1. BiGaO3 in R3c, with the lattice vectors of BiAlO3: HSE theoretical direct gap E_g,dir 4.307 eV
2. strontium zirconium trioxide (SrZrO3) in R-3c: DD-RSH-CAM theoretical direct gap E_g,dir 6.624 eV
3. HfPt2Se6 in R-3, with the lattice vectors of HfPt2S6: HSE06+D3(BJ) theoretical direct gap E_g,dir 1.244 eV
4. Ba2LuO3Cl in P4/nmm: LDA theoretical direct gap E_g,dir 3.105 eV